Computed values

- Au2In2Sb (space group P-3m1, No. 164), uniaxial [11-20] strain of -3%: r2SCAN meta-GGA length of lattice vector a 4.550 Å, length of lattice vector c 6.922 Å, mass density 10.30 g/cc, mean nearest-neighbour (NN) spacing 2.809 Å, min. Au–1NN distance 2.766 Å, longest Au bond length in the first coordination shell 3.003 Å
- Ca2ClO3Sc (space group P4/nmm, No. 129): MACE-MPA-0 (machine-learned potential) heat of formation -3.11 eV atom⁻¹
- Zr5VAu2 (space group P-4m2): r2SCAN meta-GGA (remark: not the ground state) magnetic moment 0.25 μB per atom
- ordered Sc0.5In0.25Al0.25N (space group P4mm, No. 99): DFT-LDA (remark: doubtful: the gap is so narrow that the bands may be crossed or inverted) calculated direct band gap 0.259 eV
- CdS2Sn (space group P4/mmm, No. 123): HSE06 hybrid DFT calculated band-gap energy 0.00 eV
- B2NP (space group Pmn21, No. 31), at a pressure of 6 GPa: HSE06 hybrid DFT calculated direct band gap 1.620 eV
- Ga4O8Sn (space group C2/m, No. 12): GGA-PBEsol mean atomic volume 11.6 Å^3/atom
- Ga2Te3 (space group R-3m), on the lattice of In2Te3: DFT-LDA calculated band-gap energy 0.00 eV [experiment: unstrained Ga2Te3 (sphalerite, F-43m): band gap = 1.35 eV (298 K)]
- ZrSn3Te8 (space group P2/m): rVV10 mean atomic volume 33.3 Å^3/atom
- AlCdCrF6 (space group P312, No. 149): HSE06 hybrid DFT (remark: without LO-TO splitting) highest phonon wavenumber at q = 0 (without LO–TO splitting) 503 1/cm
- Ge2Mo5Ti (space group P-4m2, No. 115): r2SCAN+SOC mean atomic volume 15.0 Å^3/atom
- Hg4Se2SnTe3 (space group R3m, No. 160), lattice parameters set to SnPb4Se2Te3 values: GGA-PBEsol mean nearest-neighbour (NN) spacing 2.830 Å, mean bond length between the Hg site and its 6 nearest neighbours 3.196 Å
- I3InSn (space group C2/m, No. 12): PET-MAD-S 1.6 (machine-learned potential) heat of formation -0.66 eV atom⁻¹
- Al2Pd (space group P-62m, No. 189): r2SCAN meta-GGA heat of formation -0.60 eV atom⁻¹
- ordered Hf0.5Ti0.5Ge2 (space group Amm2, No. 38): AM05 mean atomic volume 16.7 Å^3/atom
- AlTaO4 (aluminium tantalate) (space group I41/a, No. 88): r2SCAN meta-GGA softest optical mode frequency at q = 0 (negative if unstable) 168.0 1/cm, mean high-frequency relative permittivity 4.657, orientationally averaged refractive index in the long-wavelength limit 2.158, extraordinary minus ordinary refractive index 0.015
- BiSb3Sc4Te4 (space group I4mm, No. 107), lattice parameters set to Sc4BiSb3Se4 values: GGA-PBEsol (remark: without LO-TO splitting) highest phonon wavenumber at q = 0 (without LO–TO splitting) 287 1/cm
- half-Heusler MgPtSb (space group F-43m, No. 216), (110) in-plane biaxial strain of +1%: WC (remark: without LO-TO splitting) highest phonon wavenumber at q = 0 (without LO–TO splitting) 235 1/cm
- Zn4SeS2Te (space group Cm), +3.6% uniaxial strain along [100]: r2SCAN meta-GGA softest optical mode frequency at q = 0 (negative if unstable) 54.21 1/cm
- ordered Zn0.2Cd0.8S0.8Te0.2 (space group I-4, No. 82): GGA-PBEsol softest optical mode frequency at q = 0 (negative if unstable) 49.82 1/cm
- AlCu2S4Tl (space group I-42m, No. 121): GGA-PBEsol (remark: without LO-TO splitting) highest phonon wavenumber at q = 0 (without LO–TO splitting) 450 1/cm
- TaTiC2 (space group Pmmn): r2SCAN meta-GGA heat of formation -0.95 eV atom⁻¹
- Al4In3Sb7 (space group R3m, No. 160): r2SCAN meta-GGA (remark: without LO-TO splitting) highest phonon wavenumber at q = 0 (without LO–TO splitting) 324 1/cm
- Na2GeBr2Cl2 (space group Cmmm), +3% uniaxial strain along [010]: GGA-PBEsol strain energy per atom 2.124 meV atom⁻¹, uniaxial stress (tension positive) 0.826 GPa
- CsCu2BiCl6 (space group R-3): EV93 electron band mass 0.83 m0
- Ag8CuNi (space group Cmmm), +3% biaxial strain in the (001) plane, other dimensions held: r2SCAN meta-GGA softest optical mode frequency at q = 0 (negative if unstable) 51.44 1/cm
- BaCoP2Pt (space group I-4m2, No. 119), lattice parameters set to BaCoNiP2 values: vdW-DF2 electronic density of states near the Fermi level (within about 0.2 eV) 0.688 states/eV per atom, spin polarization near the Fermi level 12.85 %, largest single-site spin moment (m_max) 1.071 μB
- Co2PdSn4 (space group R-3m, No. 166): r2SCAN+rVV10 heat of formation -0.09 eV atom⁻¹
- CsAgBr2 (space group P4/nmm): DD-r2SCANH calculated band-gap energy 4.56 eV
- Au3S4TiTl (space group P-43m, No. 215): r2SCAN meta-GGA static dielectric constant κ 11.2
- Nb4VCrC2N4 (space group Cm): optB88-vdW calculated band-gap energy 0.00 eV
- CoGeSn (space group F-43m, No. 216): DFT-LDA (remark: doubtful) average band velocity magnitude at E_F 6.048 10⁵ m/s